Computed values

Q: What does DFT-r2SCAN give for interstitial Fe in monoclinic HfO2 in P21/c (net spin 3 μB at charge +1 and 2 μB at charge 0) (remark: the carrier changes its orbital on the way; one vibration describes it poorly; the host also self-traps holes; such barriers missed their lab check, and real ones can be far lower)?
A: The Marcus barrier for hole capture in charge state 0 is 1.84 eV.

Task: estimate the DFT-r2SCAN result for a zirconium–oxygen divacancy in ordered Hf0.5Zr0.5O2 in Pc (O site, CN = 1 Hf + 2 Zr, ⟨d⟩ = 2.11 Å, M = 1 μB (q = -1) and 0 μB (q = -2)) (remark: one charge is never the lowest (negative U); the carrier changes its orbital on the way; the host also self-traps holes; such barriers missed their lab check, and real ones can be far lower).
Answer: Marcus barrier for hole capture in charge state -2 0.04 eV

Q: What does HISS give for interstitial hydrogen paired with a vanadium-for-silicon substitution in 4H-silicon carbide (Si_k site, net magnetic moment 1 μB when the charge is +1 and 2 μB when it is 0) (remark: such barriers missed their lab check, and real ones can be far lower)?
A: The electron capture barrier from Marcus theory (initial charge state +1) is 1.48 eV and the Marcus barrier for hole capture in charge state 0 is 0.21 eV.

Task: estimate the DFT-r2SCAN result for an oxygen vacancy paired with a carbon-for-oxygen substitution in low quartz (silica) (spin state with total moment 1 μB for defect charge +1 and 2 μB for defect charge 0) (remark: the spin is unsure; a lower electronic state was found; the carrier changes its orbital on the way; other motions may carry the capture; one vibration describes it poorly; such barriers missed their lab check, and real ones can be far lower).
Answer: electron capture barrier from Marcus theory (initial charge state +1) 0.20 eV